DFT results

formula, space group, case, functional, remark, result, experiment
Ni₃Co₃Fe, I4mm, -, PET-OMat-S (machine-learned potential), -, bulk modulus K 171 GPa, -
Co₂MnGe, Fm3̄m, -, LDA, -, "near-Fermi-level density of states (DOS, window half-width ≈ 0.2 eV) 0.322 states/eV per atom; average Fermi velocity 5.041 10⁵ m/s; spin polarization near EF 92.37 %; maximum site-projected spin moment 3.235 μB", "ordered moment 3.6 μB (L21, for Mn)"
TiZrSnBaO₆, P4mm, -0.75% biaxial strain in the (001) plane, PBEsol, doubtful, directional harmonic mean hole mass ⟨1/mh*⟩⁻¹ 0.677 m₀, -
C₁₄H₁₈Au₂Cl₄N₂, C2/m, -, DD-RSH-CAM, -, computed smallest direct gap 4.117 eV, -
AgTaO₃ (silver tantalate), C2/m, at 1.5 GPa, HSE06, -, computed smallest direct gap 3.607 eV, -
Si2GeSn, P2/m, "+1.5% biaxial strain in the (010) plane, other dimensions held", PBEsol, -, strain-induced change in total energy 5.118 meV per atom; average in-plane stress (σxx + σyy)/2 (tensile > 0) 2.303 GPa, -
Ru₆MoCr, P6̄m2, +3% uniaxial strain along [11-20], LDA, -, "near-Fermi-level density of states (DOS, window half-width ≈ 0.2 eV) 1.047 states/eV per atom; strain-induced change in total energy 15.64 meV per atom; uniaxial stress (+ tensile, − compressive) 12.03 GPa", -
rock-salt YN, Fm-3m, -0.75% uniaxial strain along [001], PBEsol, -, "strain-induced change in total energy 0.859 meV per atom; uniaxial stress (+ tensile, − compressive) -2.464 GPa", -